Simulation summary

NbBa₂Li₃N₄ (space group C2/c) by LAK (remark: doubtful: it includes the strain energy of another functional's geometry) -> heat of formation -1.0 eV atom⁻¹
Al₂GaP₃ (space group Cmc2₁) by r²SCAN -> heat of formation -0.7 eV atom⁻¹